First-principles data

## NiSi2 [Fm-3m], O trapped at a vacancy of Ni, O next to 2 Si, including the vacancy's formation, O taken from O2 gas, removed Ni referred to the pure element
RPBE on rescaled r²SCAN geometries results
remark: not checked against measurements
solution energy E_sol excluding zero-point energy: 0.57 eV
E_sol incl. r2SCAN ZPE: 0.61 eV

## cubic RuTi [No. 221], Ga on the Ti site, rich limits from the elemental reference phases or the onset of spontaneous vacancy formation, neglecting secondary compound phases
optB86b-vdW on r²SCAN geometries results
remark: not checked against measurements
solution energy of Ga under Ru-rich conditions, relative to bulk Ga: -1.32 eV
solution energy of Ga under Ti-rich conditions, relative to bulk Ga: 0.20 eV